Computed values

Task: estimate the HSE result for the V_Al-N_O associate in α-aluminium oxide (in its lowest form at each charge) (remark: the supercell may bias an open shell's anisotropy; not checked against measurements).
Answer: formation enthalpy change ΔHf of the defect (q = -1, EF = E_VBM) at -1.5% hydrostatic volumetric strain 90 meV, formation enthalpy change ΔHf of the defect (q = -1, EF = E_VBM) at +1.5% hydrostatic volumetric strain -105 meV, formation energy at -2% (001) biaxial strain relative to the unstrained crystal, charge state -1, Fermi level at the valence band maximum 114 meV, formation energy at +2% (001) biaxial strain relative to the unstrained crystal, charge state -1, Fermi level at the valence band maximum -474 meV, ΔE_form (-1% strain, uniaxial stress ∥ [100], q = -1, EF at VBM, most stable orientation) -33 meV and ΔE_form (+1% strain, uniaxial stress ∥ [100], q = -1, EF at VBM, most stable orientation) -113 meV

Q: What does HSE give for the N_O-N_O associate in A-lanthanum(III) oxide (in its lowest form at each charge) (remark: the pair may not be bound; not checked against measurements)?
A: The formation enthalpy change ΔHf of the defect (q = -2, EF = E_VBM) at -1.5% hydrostatic volumetric strain is 83 meV, the formation enthalpy change ΔHf of the defect (q = -2, EF = E_VBM) at +1.5% hydrostatic volumetric strain is -92 meV, the formation energy at -2% (001) biaxial strain relative to the unstrained crystal, charge state -2, Fermi level at the valence band maximum is 200 meV, the formation energy at +2% (001) biaxial strain relative to the unstrained crystal, charge state -2, Fermi level at the valence band maximum is -450 meV, the ΔE_form (-1% strain, uniaxial stress ∥ [100], q = -2, EF at VBM, most stable orientation) is -47 meV and the ΔE_form (+1% strain, uniaxial stress ∥ [100], q = -2, EF at VBM, most stable orientation) is -63 meV.

Task: estimate the HSE result for a Rh_In center in cubic indium sesquioxide (in its lowest form at each charge) (remark: not checked against measurements).
Answer: formation energy relative to the unstrained crystal at -1.5% hydrostatic volume strain, defect charge 0 -110 meV, formation energy relative to the unstrained crystal at +1.5% hydrostatic volume strain, defect charge 0 106 meV, formation energy shift for q = 0 under -2% in-plane biaxial strain on (001), energetically preferred orientation -150 meV, formation energy shift for q = 0 under +2% in-plane biaxial strain on (001), energetically preferred orientation 147 meV, change in defect formation energy at -1% strain under uniaxial stress along [110] for charge state 0, most favorable orientation -28 meV and change in defect formation energy at +1% strain under uniaxial stress along [110] for charge state 0, most favorable orientation 24 meV

Q: What does GGA-PBEsol give for an Y_Al center in B2 nickel monoaluminide (Pm-3m) (remark: not checked against measurements)?
A: The change in defect formation energy at -1.5% volumetric strain under hydrostatic deformation is 228 meV, the change in defect formation energy at +1.5% volumetric strain under hydrostatic deformation is -222 meV, the formation energy relative to the unstrained crystal at -2% biaxial strain in the (001) plane is 234 meV, the formation energy relative to the unstrained crystal at +2% biaxial strain in the (001) plane is -179 meV, the ΔEf at -1% strain under uniaxial stress along [100] is 34 meV and the ΔEf at +1% strain under uniaxial stress along [100] is -29 meV.

Q: What does GGA-PBEsol give for a Si_W center in bcc tungsten (remark: this method missed its lab check)?
A: The change in defect formation energy at -1.5% volumetric strain under hydrostatic deformation is -100 meV, the change in defect formation energy at +1.5% volumetric strain under hydrostatic deformation is 90 meV, the formation energy relative to the unstrained crystal at -2% biaxial strain in the (110) plane is -203 meV, the formation energy relative to the unstrained crystal at +2% biaxial strain in the (110) plane is 97 meV, the ΔEf at -1% strain under uniaxial stress along [100] is -39 meV and the ΔEf at +1% strain under uniaxial stress along [100] is 18 meV.

Task: estimate the HSE result for a N_P center in zinc-blende gallium(III) phosphide (F-43m) (in its lowest form at each charge) (remark: not checked against measurements).
Answer: formation energy relative to the unstrained crystal at -1.5% hydrostatic volume strain, defect charge 0 -189 meV, formation energy relative to the unstrained crystal at +1.5% hydrostatic volume strain, defect charge 0 182 meV, E_form(ε_biax = -2%) − E_form(ε_biax = 0), (001) plane, q = 0 -295 meV, E_form(ε_biax = +2%) − E_form(ε_biax = 0), (001) plane, q = 0 270 meV, ΔE^f (q = 0, σ ∥ [110], ε = -1%) -70 meV and ΔE^f (q = 0, σ ∥ [110], ε = +1%) 68 meV

Q: What does HSE give for the V_O-V_O associate in monoclinic HfZrO₄ (HZO) (Pc) (an ordered alloy, in its lowest form at each charge) (remark: the pair may not be bound; not checked against measurements)?
A: The formation enthalpy change ΔHf of the defect (q = +4, EF = E_VBM) at -1.5% hydrostatic volumetric strain is -16 meV, the formation enthalpy change ΔHf of the defect (q = +4, EF = E_VBM) at +1.5% hydrostatic volumetric strain is -11 meV, the formation energy at -2% (001) biaxial strain relative to the unstrained crystal, charge state +4, Fermi level at the valence band maximum is -129 meV, the formation energy at +2% (001) biaxial strain relative to the unstrained crystal, charge state +4, Fermi level at the valence band maximum is -6 meV, the ΔE^f (q = +4, EF = Ev, σ ∥ [100], ε = -1%) is -30 meV and the ΔE^f (q = +4, EF = Ev, σ ∥ [100], ε = +1%) is 17 meV.

Task: estimate the HSE result for the O_N-Ga_Al associate in wurtzite aluminum nitride (in its lowest form at each charge) (remark: not checked against measurements).
Answer: formation enthalpy change ΔHf of the defect (q = -1, EF = E_VBM) at -1.5% hydrostatic volumetric strain 128 meV, formation enthalpy change ΔHf of the defect (q = -1, EF = E_VBM) at +1.5% hydrostatic volumetric strain -130 meV, formation energy at -2% (001) biaxial strain relative to the unstrained crystal, charge state -1, Fermi level at the valence band maximum 315 meV, formation energy at +2% (001) biaxial strain relative to the unstrained crystal, charge state -1, Fermi level at the valence band maximum -451 meV, ΔE_form (-1% strain, uniaxial stress ∥ [100], q = -1, EF at VBM, most stable orientation) 36 meV and ΔE_form (+1% strain, uniaxial stress ∥ [100], q = -1, EF at VBM, most stable orientation) -94 meV

Q: What does HSE give for interstitial Ti in diamond cubic Si (Fd-3m) (in its lowest form at each charge)?
A: The formation enthalpy change ΔHf of the defect (q = +2, EF = E_VBM) at -1.5% hydrostatic volumetric strain is 102 meV, the formation enthalpy change ΔHf of the defect (q = +2, EF = E_VBM) at +1.5% hydrostatic volumetric strain is -98 meV, the change in defect formation energy at -2% biaxial strain in the (001) plane, most favorable orientation, charge state +2, Fermi level at the VBM is 359 meV, the ΔE_form (-1% strain, uniaxial stress ∥ [110], q = +2, EF at VBM, most stable orientation) is 185 meV and the ΔE_form (+1% strain, uniaxial stress ∥ [110], q = +2, EF at VBM, most stable orientation) is 37 meV.

Q: What does GGA-PBEsol give for a Sb_Ag center in face-centered cubic elemental silver (remark: this method missed its lab check)?
A: The change in defect formation energy at -1.5% volumetric strain under hydrostatic deformation is 90 meV, the change in defect formation energy at +1.5% volumetric strain under hydrostatic deformation is -85 meV, the formation energy relative to the unstrained crystal at -2% biaxial strain in the (111) plane is 146 meV, the formation energy relative to the unstrained crystal at +2% biaxial strain in the (111) plane is -105 meV, the ΔEf at -1% strain under uniaxial stress along [100] is 9 meV and the ΔEf at +1% strain under uniaxial stress along [100] is -10 meV.

Q: What does HSE give for a V_N center in c-boron nitride (in its lowest form at each charge) (remark: not checked against measurements)?
A: The formation enthalpy change ΔHf of the defect (q = +1, EF = E_VBM) at -1.5% hydrostatic volumetric strain is -36 meV, the formation enthalpy change ΔHf of the defect (q = +1, EF = E_VBM) at +1.5% hydrostatic volumetric strain is 26 meV, the change in defect formation energy at -2% biaxial strain in the (001) plane, most favorable orientation, charge state +1, Fermi level at the VBM is -7 meV, the change in defect formation energy at +2% biaxial strain in the (001) plane, most favorable orientation, charge state +1, Fermi level at the VBM is 203 meV, the ΔE_form (-1% strain, uniaxial stress ∥ [110], q = +1, EF at VBM, most stable orientation) is 28 meV and the ΔE_form (+1% strain, uniaxial stress ∥ [110], q = +1, EF at VBM, most stable orientation) is 55 meV.

Q: What does HSE give for the V_N-Mg_Ga associate in wurtzite gallium(III) nitride (P6₃mc) (in its lowest form at each charge) (remark: not checked against measurements)?
A: The formation enthalpy change ΔHf of the defect (q = +2, EF = E_VBM) at -1.5% hydrostatic volumetric strain is 223 meV, the formation enthalpy change ΔHf of the defect (q = +2, EF = E_VBM) at +1.5% hydrostatic volumetric strain is -228 meV, the formation energy at -2% (001) biaxial strain relative to the unstrained crystal, charge state +2, Fermi level at the valence band maximum is 565 meV, the formation energy at +2% (001) biaxial strain relative to the unstrained crystal, charge state +2, Fermi level at the valence band maximum is -385 meV, the ΔE_form (-1% strain, uniaxial stress ∥ [100], q = +2, EF at VBM, most stable orientation) is 167 meV and the ΔE_form (+1% strain, uniaxial stress ∥ [100], q = +2, EF at VBM, most stable orientation) is -54 meV.

Q: What does HSE give for a Pt_Ga center in monoclinic gallia (in its lowest form at each charge) (remark: not checked against measurements)?
A: The formation enthalpy change ΔHf of the defect (q = -1, EF = E_VBM) at -1.5% hydrostatic volumetric strain is 157 meV, the formation enthalpy change ΔHf of the defect (q = -1, EF = E_VBM) at +1.5% hydrostatic volumetric strain is -154 meV, the formation energy at -2% (001) biaxial strain relative to the unstrained crystal, charge state -1, Fermi level at the valence band maximum is 290 meV, the formation energy at +2% (001) biaxial strain relative to the unstrained crystal, charge state -1, Fermi level at the valence band maximum is -448 meV, the ΔE^f (q = -1, EF = Ev, σ ∥ [100], ε = -1%) is -8 meV and the ΔE^f (q = -1, EF = Ev, σ ∥ [100], ε = +1%) is 4 meV.

Task: estimate the GGA-PBEsol result for an In_Al center in B2 ruthenium aluminide (remark: not checked against measurements).
Answer: change in defect formation energy at -1.5% volumetric strain under hydrostatic deformation 138 meV, change in defect formation energy at +1.5% volumetric strain under hydrostatic deformation -132 meV, formation energy relative to the unstrained crystal at -2% biaxial strain in the (001) plane 197 meV, formation energy relative to the unstrained crystal at +2% biaxial strain in the (001) plane -180 meV, ΔEf at -1% strain under uniaxial stress along [100] 32 meV and ΔEf at +1% strain under uniaxial stress along [100] -32 meV

Task: estimate the GGA-PBEsol result for a Ga_Au center in fcc gold (remark: this method missed its lab check).
Answer: change in defect formation energy at -1.5% volumetric strain under hydrostatic deformation -19 meV, change in defect formation energy at +1.5% volumetric strain under hydrostatic deformation 15 meV, formation energy relative to the unstrained crystal at -2% biaxial strain in the (111) plane -70 meV, formation energy relative to the unstrained crystal at +2% biaxial strain in the (111) plane -38 meV, ΔEf at -1% strain under uniaxial stress along [100] -7 meV and ΔEf at +1% strain under uniaxial stress along [100] -4 meV

Q: What does GGA-PBEsol give for a Co_Ru center in hexagonal close-packed ruthenium metal (remark: this method missed its lab check)?
A: The change in defect formation energy at -1.5% volumetric strain under hydrostatic deformation is -98 meV, the change in defect formation energy at +1.5% volumetric strain under hydrostatic deformation is 90 meV, the formation energy relative to the unstrained crystal at -2% biaxial strain in the (001) plane is -207 meV, the formation energy relative to the unstrained crystal at +2% biaxial strain in the (001) plane is 147 meV, the ΔEf at -1% strain under uniaxial stress along [100] is -36 meV and the ΔEf at +1% strain under uniaxial stress along [100] is 29 meV.

Task: estimate the HSE result for the P_Si-F_C associate in 4H-silicon carbide (in its lowest form at each charge) (remark: not checked against measurements).
Answer: formation enthalpy change ΔHf of the defect (q = +2, EF = E_VBM) at -1.5% hydrostatic volumetric strain 83 meV, formation enthalpy change ΔHf of the defect (q = +2, EF = E_VBM) at +1.5% hydrostatic volumetric strain -85 meV, formation energy at -2% (001) biaxial strain relative to the unstrained crystal, charge state +2, Fermi level at the valence band maximum 330 meV, formation energy at +2% (001) biaxial strain relative to the unstrained crystal, charge state +2, Fermi level at the valence band maximum -132 meV, ΔE_form (-1% strain, uniaxial stress ∥ [100], q = +2, EF at VBM, most stable orientation) 140 meV and ΔE_form (+1% strain, uniaxial stress ∥ [100], q = +2, EF at VBM, most stable orientation) -44 meV

Task: estimate the HSE result for the F_O-C_O associate in orthorhombic HfO₂ (hafnium dioxide) (Pca2₁) (in its lowest form at each charge) (remark: not checked against measurements).
Answer: formation enthalpy change ΔHf of the defect (q = -1, EF = E_VBM) at -1.5% hydrostatic volumetric strain 156 meV, formation enthalpy change ΔHf of the defect (q = -1, EF = E_VBM) at +1.5% hydrostatic volumetric strain -146 meV, formation energy at -2% (001) biaxial strain relative to the unstrained crystal, charge state -1, Fermi level at the valence band maximum 202 meV, formation energy at +2% (001) biaxial strain relative to the unstrained crystal, charge state -1, Fermi level at the valence band maximum -194 meV, ΔE^f (q = -1, EF = Ev, σ ∥ [100], ε = -1%) 3 meV and ΔE^f (q = -1, EF = Ev, σ ∥ [100], ε = +1%) 1 meV

Task: estimate the HSE result for a Ti_Si center in orthorhombic Si₂N₂O (disilicon dinitride oxide) (Cmc2₁) (in its lowest form at each charge) (remark: not checked against measurements).
Answer: formation energy relative to the unstrained crystal at -1.5% hydrostatic volume strain, defect charge 0 109 meV, formation energy relative to the unstrained crystal at +1.5% hydrostatic volume strain, defect charge 0 -122 meV, E_form(ε_biax = -2%) − E_form(ε_biax = 0), (001) plane, q = 0 226 meV, E_form(ε_biax = +2%) − E_form(ε_biax = 0), (001) plane, q = 0 -342 meV, ΔE^f (q = 0, σ ∥ [100], ε = -1%) 67 meV and ΔE^f (q = 0, σ ∥ [100], ε = +1%) -74 meV

Task: estimate the HSE result for a Cr_Mg center in cubic MgO (magnesia) (Fm-3m) (in its lowest form at each charge) (remark: the supercell may bias an open shell's anisotropy; not checked against measurements).
Answer: formation enthalpy change ΔHf of the defect (q = +1, EF = E_VBM) at -1.5% hydrostatic volumetric strain -14 meV, formation enthalpy change ΔHf of the defect (q = +1, EF = E_VBM) at +1.5% hydrostatic volumetric strain 15 meV, change in defect formation energy at -2% biaxial strain in the (001) plane, most favorable orientation, charge state +1, Fermi level at the VBM 25 meV, change in defect formation energy at +2% biaxial strain in the (001) plane, most favorable orientation, charge state +1, Fermi level at the VBM 55 meV, ΔE_form (-1% strain, uniaxial stress ∥ [110], q = +1, EF at VBM, most stable orientation) 26 meV and ΔE_form (+1% strain, uniaxial stress ∥ [110], q = +1, EF at VBM, most stable orientation) 52 meV

Q: What does HSE give for the V_O-F_O associate in quartz (silicon dioxide) (P3₂21) (in its lowest form at each charge) (remark: not checked against measurements)?
A: The formation enthalpy change ΔHf of the defect (q = -1, EF = E_VBM) at -1.5% hydrostatic volumetric strain is -53 meV, the formation enthalpy change ΔHf of the defect (q = -1, EF = E_VBM) at +1.5% hydrostatic volumetric strain is 64 meV, the formation energy at -2% (001) biaxial strain relative to the unstrained crystal, charge state -1, Fermi level at the valence band maximum is -84 meV, the formation energy at +2% (001) biaxial strain relative to the unstrained crystal, charge state -1, Fermi level at the valence band maximum is 182 meV, the ΔE_form (-1% strain, uniaxial stress ∥ [100], q = -1, EF at VBM, most stable orientation) is -53 meV and the ΔE_form (+1% strain, uniaxial stress ∥ [100], q = -1, EF at VBM, most stable orientation) is 1 meV.

Task: estimate the HSE result for an O_Ge center in diamond-cubic germanium (in its lowest form at each charge).
Answer: formation enthalpy change ΔHf of the defect (q = -2, EF = E_VBM) at -1.5% hydrostatic volumetric strain -64 meV, formation enthalpy change ΔHf of the defect (q = -2, EF = E_VBM) at +1.5% hydrostatic volumetric strain 50 meV, change in defect formation energy at -2% biaxial strain in the (001) plane, most favorable orientation, charge state -2, Fermi level at the VBM -564 meV, change in defect formation energy at +2% biaxial strain in the (001) plane, most favorable orientation, charge state -2, Fermi level at the VBM -411 meV, ΔE_form (-1% strain, uniaxial stress ∥ [110], q = -2, EF at VBM, most stable orientation) -292 meV and ΔE_form (+1% strain, uniaxial stress ∥ [110], q = -2, EF at VBM, most stable orientation) -95 meV

Task: estimate the HSE result for a V_F center in fluorite calcium fluoride (in its lowest form at each charge) (remark: the supercell may bias an open shell's anisotropy; not checked against measurements).
Answer: formation energy relative to the unstrained crystal at -1.5% hydrostatic volume strain, defect charge 0 7 meV, formation energy relative to the unstrained crystal at +1.5% hydrostatic volume strain, defect charge 0 -10 meV, E_form(ε_biax = -2%) − E_form(ε_biax = 0), (001) plane, q = 0 4 meV, E_form(ε_biax = +2%) − E_form(ε_biax = 0), (001) plane, q = 0 -29 meV, ΔE^f (q = 0, σ ∥ [110], ε = -1%) 2 meV and ΔE^f (q = 0, σ ∥ [110], ε = +1%) -2 meV

Task: estimate the HSE result for the Oᵢ-Oᵢ associate in cubic yttrium(III) oxide (in its lowest form at each charge) (remark: not checked against measurements).
Answer: formation enthalpy change ΔHf of the defect (q = -2, EF = E_VBM) at -1.5% hydrostatic volumetric strain 260 meV, formation enthalpy change ΔHf of the defect (q = -2, EF = E_VBM) at +1.5% hydrostatic volumetric strain -253 meV, change in defect formation energy at -2% biaxial strain in the (001) plane, most favorable orientation, charge state -2, Fermi level at the VBM 256 meV, change in defect formation energy at +2% biaxial strain in the (001) plane, most favorable orientation, charge state -2, Fermi level at the VBM -495 meV, ΔE_form (-1% strain, uniaxial stress ∥ [110], q = -2, EF at VBM, most stable orientation) 26 meV and ΔE_form (+1% strain, uniaxial stress ∥ [110], q = -2, EF at VBM, most stable orientation) -145 meV

Q: What does HSE give for Si on N's site in beta-Si3N4 (P63/m) (in its lowest form at each charge) (remark: not checked against measurements)?
A: The formation enthalpy change ΔHf of the defect (q = -1, EF = E_VBM) at -1.5% hydrostatic volumetric strain is 278 meV, the formation enthalpy change ΔHf of the defect (q = -1, EF = E_VBM) at +1.5% hydrostatic volumetric strain is -288 meV, the formation energy at -2% (001) biaxial strain relative to the unstrained crystal, charge state -1, Fermi level at the valence band maximum is 453 meV, the formation energy at +2% (001) biaxial strain relative to the unstrained crystal, charge state -1, Fermi level at the valence band maximum is -524 meV, the ΔE_form (-1% strain, uniaxial stress ∥ [100], q = -1, EF at VBM, most stable orientation) is -113 meV and the ΔE_form (+1% strain, uniaxial stress ∥ [100], q = -1, EF at VBM, most stable orientation) is -219 meV.

Q: What does GGA-PBEsol give for P on Si's site in fluorite-type CoSi2 (Fm-3m) (remark: not checked against measurements)?
A: The change in defect formation energy at -1.5% volumetric strain under hydrostatic deformation is -22 meV, the change in defect formation energy at +1.5% volumetric strain under hydrostatic deformation is 21 meV, the formation energy relative to the unstrained crystal at -2% biaxial strain in the (001) plane is -26 meV, the formation energy relative to the unstrained crystal at +2% biaxial strain in the (001) plane is 14 meV, the ΔEf at -1% strain under uniaxial stress along [100] is -4 meV and the ΔEf at +1% strain under uniaxial stress along [100] is 3 meV.

Q: What does HSE give for the N_O-N_O associate in wurtzite zinc(II) oxide (P6₃mc) (in its lowest form at each charge) (remark: not checked against measurements)?
A: The formation enthalpy change ΔHf of the defect (q = -1, EF = E_VBM) at -1.5% hydrostatic volumetric strain is 10 meV, the formation enthalpy change ΔHf of the defect (q = -1, EF = E_VBM) at +1.5% hydrostatic volumetric strain is -12 meV, the formation energy at -2% (001) biaxial strain relative to the unstrained crystal, charge state -1, Fermi level at the valence band maximum is 48 meV, the formation energy at +2% (001) biaxial strain relative to the unstrained crystal, charge state -1, Fermi level at the valence band maximum is -52 meV, the ΔE_form (-1% strain, uniaxial stress ∥ [100], q = -1, EF at VBM, most stable orientation) is -13 meV and the ΔE_form (+1% strain, uniaxial stress ∥ [100], q = -1, EF at VBM, most stable orientation) is -29 meV.

Q: What does HSE give for a Ge_P center in zinc-blende indium(III) phosphide (F-43m) (in its lowest form at each charge)?
A: The formation enthalpy change ΔHf of the defect (q = -1, EF = E_VBM) at -1.5% hydrostatic volumetric strain is 46 meV, the formation enthalpy change ΔHf of the defect (q = -1, EF = E_VBM) at +1.5% hydrostatic volumetric strain is -46 meV, the change in defect formation energy at -2% biaxial strain in the (001) plane, most favorable orientation, charge state -1, Fermi level at the VBM is -19 meV, the change in defect formation energy at +2% biaxial strain in the (001) plane, most favorable orientation, charge state -1, Fermi level at the VBM is -185 meV, the ΔE_form (-1% strain, uniaxial stress ∥ [110], q = -1, EF at VBM, most stable orientation) is -38 meV and the ΔE_form (+1% strain, uniaxial stress ∥ [110], q = -1, EF at VBM, most stable orientation) is -46 meV.

Task: estimate the GGA-PBEsol result for a Mg_Zr center in cubic zirconium mononitride (remark: not checked against measurements).
Answer: change in defect formation energy at -1.5% volumetric strain under hydrostatic deformation -64 meV, change in defect formation energy at +1.5% volumetric strain under hydrostatic deformation 56 meV, formation energy relative to the unstrained crystal at -2% biaxial strain in the (001) plane -179 meV, formation energy relative to the unstrained crystal at +2% biaxial strain in the (001) plane 82 meV, ΔEf at -1% strain under uniaxial stress along [100] -34 meV and ΔEf at +1% strain under uniaxial stress along [100] 21 meV

Task: estimate the HSE result for a Hᵢ center in anatase (titania) (in its lowest form at each charge) (remark: not checked against measurements).
Answer: formation enthalpy change ΔHf of the defect (q = +1, EF = E_VBM) at -1.5% hydrostatic volumetric strain 53 meV, formation energy at -2% (001) biaxial strain relative to the unstrained crystal, charge state +1, Fermi level at the valence band maximum 22 meV and ΔE_form (-1% strain, uniaxial stress ∥ [100], q = +1, EF at VBM, most stable orientation) -5 meV

Q: What does HSE give for a vacancy of Si in zinc-blende SiGe (F-43m) (an ordered alloy, in its lowest form at each charge) (remark: not checked against measurements)?
A: The formation enthalpy change ΔHf of the defect (q = +1, EF = E_VBM) at -1.5% hydrostatic volumetric strain is -69 meV, the formation enthalpy change ΔHf of the defect (q = +1, EF = E_VBM) at +1.5% hydrostatic volumetric strain is 42 meV, the change in defect formation energy at +2% biaxial strain in the (001) plane, most favorable orientation, charge state +1, Fermi level at the VBM is 135 meV and the ΔE_form (+1% strain, uniaxial stress ∥ [110], q = +1, EF at VBM, most stable orientation) is 12 meV.

Q: What does HSE give for the Sn_Ga-N_O associate in monoclinic InGaZnO₄ (IGZO) (P2/m) (with its cations ordered, in its lowest form at each charge) (remark: not checked against measurements)?
A: The formation energy relative to the unstrained crystal at -1.5% hydrostatic volume strain, defect charge 0 is 154 meV, the formation energy relative to the unstrained crystal at +1.5% hydrostatic volume strain, defect charge 0 is -149 meV, the E_form(ε_biax = -2%) − E_form(ε_biax = 0), (001) plane, q = 0 is 102 meV, the E_form(ε_biax = +2%) − E_form(ε_biax = 0), (001) plane, q = 0 is -34 meV, the ΔE^f (q = 0, σ ∥ [100], ε = -1%) is 5 meV and the ΔE^f (q = 0, σ ∥ [100], ε = +1%) is -3 meV.